First-principles data

In₂AgAsS₂ (I-4m2, no. 119) (under 1 GPa) was studied in SevenNet-0 (machine-learned potential), where its volume equals 26.4 Å³/atom.
Within rev-vdW-DF2, Te₂Se (R3m, no. 160) (-1.2% equibiaxial strain in (0001)) is found to have a volume of 30.2 Å³/atom.
Within MACE-MPA-0 (machine-learned potential), Ga₂InSc₆S₃ (C2/m, no. 12) is found to have a volume of 19.9 Å³/atom.
ZnRhSr₂ (R3m, no. 160) was studied in DFT (r2SCAN), where its volume equals 32.5 Å³/atom.
Within PET-OMAD-S (machine-learned potential), GaAlSb2 (I-42d) is found to have a volume of 28.8 Å³/atom.
B₅N₂P₂As (Cm, no. 8) was studied in DFT (r2SCAN), where its volume equals 9.5 Å³/atom.
Within HSEsol+SOC, BiVNbTi (I4/mmm, no. 139) is found to have a volume of 17.4 Å³/atom.
ZnMgLi₂H₆ (R3, no. 146) (under 6 GPa) was studied in rev-vdW-DF2, where its volume equals 8.1 Å³/atom.